Simulation summary

CsRbGeBr4 [I4mm], +2% biaxial strain in the (110) plane, other dimensions held | r2SCAN+D3(BJ)-ATM | ΔE vs. the undeformed cell: 3.747 meV per atom | mean in-plane normal stress in the tension-positive convention: 0.758 GPa
RhPtAl2 [Pmmm, orthorhombic] | r2SCAN+SOC | D(E) averaged from about 0.2 eV below to about 0.2 eV above EF: 0.284 states/eV per atom | Fermi-surface average of vF: 7.249 10⁵ m/s | relative energy E_rel (reference: I4/mmm structure): 9.64 meV per atom
Ba4CoCuO6 [C2/m, monoclinic] | DFT-LDA | D(E) averaged from about 0.4 eV below to about 0.4 eV above EF: 0.427 states/eV per atom | spin polarization around the Fermi energy: -79.99 % | largest single-site spin moment (m_max): 1.520 μ_B
fcc platinum | HSE06 hybrid DFT | D(E) averaged from about 0.4 eV below to about 0.4 eV above EF: 1.266 states/eV per atom